First-principles data

1. bare Mo(110), triisobutylaluminium adsorbed on a full inhibitor layer of aniline (bound by aniline → C6H6N* + ½ H2; 2.6 per nm²), 1.54 nm² cell: r2SCAN+rVV10 closest Al···C contact, Al of the molecule to C of an inhibitor 2.80 angstrom, precursor Al height above the top non-hydrogen atom of the undisturbed layer 2.6 angstrom, net Bader charge on the adsorbed molecule -0.01 e